Calculated properties

[DFT-HSE06] tetragonal In8PtPd3Zr4 (space group I4/mmm, no. 139) (remark: doubtful: it includes the strain energy of another functional's geometry): ZrPdIn2–ZrPtIn2 mixing energy (P4/mmm endmembers as reference) = -3.028 meV per atom